beta-silicon nitride, defect pair of O replacing N and the Si vacancy, global-minimum configuration found for each charge state; DD-r2SCAN (remark: not checked against measurements); lowest principal value of the force dipole tensor at defect charge q = -3, Fermi level at the top of the valence band (positive when it dilates the crystal): -0.5 eV; middle eigenvalue of the elastic dipole tensor, charge state -3, EF at the valence band maximum (positive for lattice expansion): 9.7 eV; highest principal component of the elastic dipole tensor, P_max (charge state -3, Fermi level at the valence band maximum, positive for expansion of the host): 11.8 eV
gaseous MoO2(OMe), name: methoxodioxomolybdenum; ωB97M-V without VV10//ωB97X-D3(BJ) (remark: not checked against measurements); static electronic polarizability (αxx + αyy + αzz)/3: 9.37 Å3
gas-phase reaction SiH3I → SiH2 + HI; transition-state theory on r2SCAN-D4//PBE0-D3(BJ) with Lindemann falloff (remark: the same calculation in ωB97M-V missed its lab check on main-group rates; the saddle lies below the separated products); lg(k/s⁻¹) at 300 °C in 100 Pa of N2: -15.4
silicon (Si), defect pair of the O interstitial and the O interstitial, charge 0, Cs symmetry, atom: one of the defect's two O, with 2 Si as neighbours; r²SCAN; highest local vibrational mode (LVM) frequency with only this atom allowed to move: 965 1/cm; single-atom vibrational frequency along the axis of intermediate stiffness with all other atoms frozen: 379 1/cm; lowest vibrational wavenumber from the single-atom partial Hessian (all other atoms frozen): 193 1/cm
the gas-phase dissociation ZrF3(NH2) → ZrF3 + NH2; PBE0-D3(BJ)//ωB97X-D3(BJ) (remark: not checked against measurements); bond dissociation energy at 0 K: 4.25 eV
excess chlorine atom in a-Ti37Al27C36, in one cell, at the highest saddle of the easiest endless path, with nearby atoms Al 2.13, Al 2.28, Ti 2.35 Å away; r²SCAN (remark: a learned potential made the glass); QTAIM charge on Cl: -1.16 e; Cl partial volume (approx.): 24.4 Å3; max. displacement u_max of the host atoms (reached by Al): 0.98 Å
m-zirconia, Pt replacing Zr, in the q = 0 charge state; r²SCAN; q_Bader(O) for one atom 2.0 Å from the defect center (lower of 2 distinct values at this distance): -1.20 e; average Bader charge of 3 O atoms 2.0 Å from the defect center (higher-valued of 2 types at that distance): -1.12 e; mean Bader charge per atom for 2 O atoms lying 2.1 Å from the defect center: -1.21 e; QTAIM charge of a single O atom 2.9 Å away from the defect centre: -1.29 e; QTAIM charge of a single Zr atom 3.2 Å away from the defect centre: 2.66 e; mean Bader charge per atom for 3 Zr atoms lying 3.4 Å from the defect center: 2.66 e
magnesium oxide (MgO), As replacing O, defect conc. 1E20/cm3, q = +1, 2 unpaired e⁻, excl. free-carrier scattering; r2SCAN + T-matrix and Boltzmann transport (remark: this method missed its lab check on dopants that give free carriers; the defect's scattering is probably a little low; leaves out scattering by the defect's spin or reorientation); reduction in lattice thermal conductivity at room temperature: 37 %; defect-induced thermal resistivity at room temperature: 11 m K/kW
bare Mo(110), reaction Mo(CO)6 → Mo(CO)5* + CO* at a full inhibitor layer of butylphosphonic acid (bound by BuPO3H2 → PC4H10O3* + ½ H2; 5.9 per nm²), less one molecule per cell,, 1.54 nm² cell; r2SCAN+rVV10 (remark: not checked against measurements; from a constrained structure, not a true saddle; the reference layer relaxed to a lower form); TS energy relative to separated reactants: 6.61 eV; activation barrier relative to the adsorbed state: 7.05 eV; inhibitor-induced shift in transition-state energy (inhibited minus uninhibited surface, each at its best site): 11.92 eV
gaseous SeHMe, name: hydrido(methyl)selenium; binary-encounter-Bethe (BEB) theory on Hartree-Fock orbitals with an ωB97M-V threshold (remark: not checked against measurements); total cross section for ionization by electron impact at 10 eV: 0.270 Å²; total cross section for ionization by electron impact at 12 eV: 0.776 Å²; total cross section for ionization by electron impact at 15 eV: 1.81 Å²; total cross section for ionization by electron impact at 20 eV: 3.63 Å²; total cross section for ionization by electron impact at 30 eV: 5.97 Å²; total cross section for ionization by electron impact at 50 eV: 7.59 Å²
gaseous acetic acid (AcOH), O atom (bonded to C), isolated molecule; HSE06 ΔSCF on r2SCAN+rVV10 geometries; O 1s photoelectron peak position on a vacuum-referenced binding-energy scale calibrated with one experimental line: 538.20 eV; XPS chemical shift of O 1s vs. O bonded to 2 H in H2O(g): -1.70 eV
SrZn2 in Imma, r2SCAN-relaxed structure, a < c < b; r²SCAN; Sharvin conductance per unit area through the (111) plane: 0.376 ×10¹⁵ S/m²
(dimethylamino)silane on clean Ti(0001), coverage 0.84 per nm², reacted: split into SiC2H6N (on Ti) and 3 × H (on Ti), 3 Si-H bonds opened; vdW-DF2; shortest Si(adsorbate)-Ti(surface) bond length: 2.56 Å
gaseous Ru(allyl)2(CO)2⁺, doublet, cation of: bis(allyl)dicarbonylruthenium; ωB97X-D3(BJ); smallest ruthenium–carbon internuclear separation (central atom to ligand): 1.928 Å; longest Ru–C distance from the central atom to a ligand: 2.268 Å; angle subtended at Ru by two C atoms: 90 degrees; smallest C-Ru-allyl angle: 101 degrees; largest C-Ru-allyl angle: 115 degrees; allyl-Ru-allyl angle: 132 degrees
amorphous 2:1:1 indium-gallium-zinc oxide, O atom (neighbours Zn at 1.92 Å (which has 4 O), Zn at 1.95 Å (4 O), In at 2.20 Å (5 O), In at 2.28 Å (5 O); 2.63 Å from the defect) at an O vacancy holding two H (charge +1; as two H on metals; the missing O was bonded to 1 In, 1 Ga and 2 Zn; nearest metals In at 1.8 Å, Zn at 2.2 Å, Zn at 2.2 Å, Ga at 2.3 Å and Zn at 3.5 Å); HSE06 on r2SCAN geometries (remark: a learned potential made the glass; the structure isn't a minimum in HSE06; this form is never the stable one in HSE06); local s spin magnetization inside the PAW sphere: 0.002 electrons; p-projected spin density integrated over the atomic PAW sphere: 0.061 electrons
the gas-phase dissociative ionization e⁻ + AlF3(PMe3) → AlF2(PMe3)⁺ + F + 2 e⁻; r2SCAN-D4//ωB97X-D3(BJ) (remark: not checked against measurements); 0 K thermochemical threshold energy: 12.63 eV
reactant complex of the gas-phase oxidative addition Ir(C2H4)Cp + HCl → IrH(C2H4)CpCl, calculated as a singlet; r2SCAN-D4//ωB97X-D3(BJ) (remark: not checked against measurements); H(298 K) − ΣH(free reactants, 298 K): -48.8 kJ mol⁻¹
amorphous In-Zn oxide (In:Zn = 1:1), In atom (with a share of the trapped electrons; neighbours O at 2.17, 2.18, 2.19, 2.49 and 2.53 Å; nearest metal Zn at 2.98 Å; 1.95 Å from the defect) at an O vacancy (charge 0; the missing O was bonded to 2 In and 2 Zn; nearest metals Zn at 1.6 Å, In at 2.0 Å, Zn at 2.1 Å, In at 2.3 Å and Zn at 3.4 Å); r2SCAN ΔSCF (remark: not checked against measurements; a learned potential made the glass; it may ionize in a larger cell); ΔEB(In 3d) with respect to the pristine-film In average: -0.05 eV
wurtzite Al0.67Sc0.33N with Ca on 2.08% of the cation sites and O on 2.08% of the anion sites, stress-free, one quasi-random Al31Sc16CaN47O cell; r2SCAN+rVV10; average Born effective charge of Al perpendicular to the c axis: 2.64 e; mean Z*zz of Al (z ∥ c): 2.75 e; average Born effective charge of Sc perpendicular to the c axis: 3.00 e; mean Z*zz of Sc (z ∥ c): 3.27 e; average Born effective charge of Ca perpendicular to the c axis: 2.24 e; mean Z*zz of Ca (z ∥ c): 2.23 e
gallium phosphide (GaP), P vacancy, charge +2, spin 1/2, about C3v symmetry, nucleus: Ga with 4 P at 2.35 to 2.40 Å, 3.66 Å from the atom with the most spin, mean of 6 alike; PBEsol on HSE06 geometries (remark: this charge is never the stable one; the isotropic part lacks core polarization); A_iso(⁶⁹Ga): 23.5 MHz; dipolar hyperfine coupling T(⁶⁹Ga) (A∥ = A_iso + 2T): 1.36 MHz
perovskite SrTiO3:Al,F (1 Al_Ti + 1 F_O per 4 f.u.), most favorable arrangement found, cell and ions relaxed, space group P4, pseudo-cubic axes with a ≤ b ≤ c, monodomain fixed-strain response at 0 K; GGA-PBEsol (remark: the same calculation in r2SCAN+rVV10 missed its lab check; the cell is polar, so this may be a frozen ferroelectric's response; omits the quantum motion that keeps real SrTiO3 non-polar); large-signal permittivity along b over ±1 MV/cm: 99.9; induced polarization ΔP along b at E = 1 MV/cm: 8.76 μC cm⁻²; b-axis energy storage density (ESD) at 1 MV/cm: 3.74 J/cm³
the reaction Rh(acac)(CO)2(g) + 5/2 H2(g) → Rh(s) + 4 CO(g) + 3 CH4(g), acac: acetylacetonate; RPBE//rev-vdW-DF2 (remark: this method missed its lab check, putting depositions too far uphill); electronic energy change of the reaction, ΔE: 0.47 eV; ΔG_rxn (200 °C, each gas at 1 bar): -2.14 eV; ΔG_rxn (300 °C, each gas at 1 bar): -2.69 eV; ΔG_rxn (400 °C, each gas at 1 bar): -3.22 eV
amorphous SiO2 with 4.1 OH/nm², NH3 adsorbed on a full inhibitor layer of acetic acid (bound by AcOH + OH* → C2H3O2* + H2O; 3.4 per nm²), cell footprint 1.45 nm², gas pressure set to 10 Pa; transition-state theory on optB88-vdW//r2SCAN+rVV10 (remark: r2SCAN+rVV10 missed its lab check on layers' densities and losses; one patch of a glass that a learned potential made; the slab has a lower form); log₁₀ of the equilibrium fractional surface coverage of the undissociated molecule at 250 °C, reactions excluded: -6.1
freestanding (100)-oriented tetragonal Hf0.5Zr0.5O2 (P42/nmc) thin film with a thickness of 10 cation layers, indices defined for lattice constants 3.6, 3.6, 5.2 Å, hafnium and zirconium occupying alternate planes, nothing adsorbed; r2SCAN+rVV10 (remark: not checked against measurements; it may have no barrier to the lower form; only metastable); mean cation q_Bader (cation layer 1 from the surface, two-face average): 2.61 e; mean cation q_Bader (cation layer 2 from the surface, two-face average): 2.65 e; mean cation q_Bader (cation layer 3 from the surface, two-face average): 2.68 e; mean cation q_Bader (cation layer 4 from the surface, two-face average): 2.68 e; mean cation q_Bader (cation layer 5 from the surface, two-face average): 2.68 e